Computed values

Hf2Si2O5N2 in the amorphous state, reaction Si-N + H2 → Si-H + H-N of one molecule with one Si-N bond, at one 1.74 Å bond picked as typical, with the attacked Si bonded to 1 O and 3 N, and the leaving N to 2 Si and 1 Hf at angles of 91° and 138° to the bond, with the molecule beside it, before it reacts | r2SCAN+rVV10 (remark: a learned potential made the glass) | distance from the attacked Si to the leaving N: 1.74 Å | distance from the attacked Si to the molecule's attacking H: 3.62 Å | distance from the molecule's attacking H to the transferred H: 0.76 Å | distance from the leaving N to the transferred H: 2.82 Å
amorphous Si2N2O, reaction Si-N + CH3OH → Si-OCH3 + H-N of one molecule with one Si-N bond, at one 1.72 Å bond picked as typical, with the attacked Si bonded to 4 N, and the leaving N to 3 Si at angles of 118° and 128° to the bond, in the product | r2SCAN+rVV10 (remark: a learned potential made the glass; other bonds change too; the attacked bond doesn't fully break) | distance from the attacked Si to the leaving N: 1.94 Å | distance from the attacked Si to the molecule's O: 1.79 Å | distance from the molecule's O to the transferred H: 3.45 Å | distance from the leaving N to the transferred H: 1.03 Å